Ir(111), with a quarter layer of O in fcc hollows (2×2), band of the C-H stretch of CH bonded to two C, Ir and Pt (mixed with the symmetric C-H stretch of CH3 bonded to Pt; one mode per cell) at the reacting site after the step Pt(MeCp)Me3 → C9H15Pt* + H* (Pt(MeCp)Me3 dissociates at a C-H bond of the ring's methyl), 1.0 nm² cell by DFT-PBEsol (remark: the product may have lower forms) -> average length of the stretching bonds 1.111 Å
gas-phase dissociation Mg(EtCp)(OH)⁻ → Mg(EtCp)⁻ + OH by ωB97M-V//ωB97X-D3(BJ) (remark: not checked against measurements; the ion is at best metastable) -> dissociation energy at 0 K 3.58 eV
the reaction Al(CH3CH(CH2)CH3)Cl2* → AlCl2* + CH3CH(CH2)CH3* on Al/Cu-terminated η2-CuAl(001) (axes b < c < a) by r2SCAN+rVV10//rev-vdW-DF2 (remark: this method puts whole depositions too far uphill) -> ΔE_rxn (species adsorbed separately) 0.35 eV
diffusion of the pair of substitutional O and a vacancy on N sites along the (0001) twin boundary in WC-type TaN by RPBE (remark: not checked against measurements) -> defect segregation energy with respect to bulk TaN (negative = bound) -1.79 eV
La2Si2O7 in the amorphous state, reaction Si-O + HBr → Si-Br + H-O of one molecule with one Si-O bond, one representative site: d(Si–O) = 1.63 Å, attacked Si neighbors 4 O, leaving O neighbors 1 Si + 2 La, ∠Si–O–X = 103°, 134° from this bond by r2SCAN+rVV10 (remark: this method missed its lab check on reaction energies; a learned potential made the glass; other bonds change too; the search is unsure in glasses with a metal; the molecule splits at another bond first) -> E(product) − E(empty glass) − E(free molecule) 0.86 eV
Si(100)-(2×1) with one NH2 and one H coadsorbed on each dimer in a non-alternating arrangement along the row, Cl atom (bonded to Si; one of 6 alike) of intact adsorbed Si2Cl6, adsorbed at an areal density of 0.85/nm² by PBEsol ΔSCF on r2SCAN+rVV10 geometries (remark: not checked against measurements) -> Cl 2p3/2 binding energy shift relative to Cl bonded to Si in gas-phase Si2Cl6 -2.96 eV
InAl7N8 (indium aluminum nitride) in #8, rhenium substitutional on indium (Re_In), chemically ordered alloy by G0W0@r2SCAN + r2SCAN relaxation energies (remark: spin-orbit coupling matters here, and is left out; less sure for a partly filled d or f shell; the host's gap may be too narrow; not converged with the cell's size; not checked against measurements) -> donor level (+/0) above Ev 3.56 eV
gaseous ZnMe(tBu), name: (tert-butyl)(methyl)zinc by binary-encounter-Bethe (BEB) theory on G0W0 levels//ωB97X-D3(BJ) (remark: this method missed its lab check) -> total electron-impact ionization cross section at the peak 18.3 Å²